Simulation summary

InGaZnO₄ (IGZO) (P2/m, No. 10), Fᵢ–Hᵢ center, Ga and Zn ordered in rows, charge +1, spin 1/2, about C1 symmetry, nucleus: O with 2 Ga at 1.81 to 2.07 Å and 1 Zn at 2.02 Å, 2.25 Å from the atom with the most spin by r2SCAN on HSE06 geometries (remark: a lower, rearranged state exists) → ¹⁷O quadrupolar coupling constant C_Q -4.29 MHz, net spin within the atom's Voronoi cell 0.354 electrons
Ir (iridium) (Fm3̄m, No. 225), under uniaxial compression along [111], all other stress components relaxed by RPBE (remark: not checked against measurements; in r2SCAN an instability sets in before the peak) → theoretical compressive strength at the first true-stress peak 94.1 GPa, compressive engineering strain at peak stress 14.6 %
reaction between adsorbed H₂O and one oxygen adatom forming 2 surface-bound OH species on the (101̄5) face of ruthenium by rev-vdW-DF2 (remark: the barrier may be too low, as DFT didn't follow the whole path) → r(O···H) of the scissile bond in the transition structure 1.22 Å, hydrogen-oxygen distance in the activated complex (bond being formed) 1.23 Å, transition-state imaginary-mode wavenumber with immobile slab atoms, sign dropped 942 cm⁻¹, q_Bader(ads) at the TS -0.94 e, ZPE correction to E_a,fwd -0.10 eV
α-quartz silicon dioxide, Zr(Si)–Oᵢ center, charge -2, C1 symmetry, atom: the defect's O, with 1 Si and 1 Zr as neighbours by HSE06 at r2SCAN's lattice (remark: further local modes may be missing) → Einstein frequency along the stiffest axis (all other atoms fixed) 817 cm⁻¹